DFT results

Neutral V_Pd in BaPd2As2 (space group P2/m) (30-atom supercell, elemental reference states) was studied in PET-MAD-S 1.6 (machine-learned potential), where its defect formation enthalpy ΔH_f equals 0.85 eV.
Neutral V_Pb (site 1 of 2) in PbSnO2 (space group Pmm2) (24-atom supercell, elemental reference states) was studied in r2SCAN+rVV10 (remark: doubtful: it includes the strain energy of another functional's geometry), where its defect formation enthalpy ΔH_f equals 2.93 eV.